Calculated properties

According to DD-RSH-CAM, a Nb dopant on an Al site in ordered Ga0.125Al0.875N (No. 8) (atomically ordered alloy, substitution at the 4b Wyckoff site, 4 neighbouring N atoms, average site–N distance 1.89 Å) has a distance from the Nb atom to its nearest neighbour, N (charge -1) of 2.08 Å and a displacement of the Nb atom from the lattice site (charge -1) of 0.18 Å.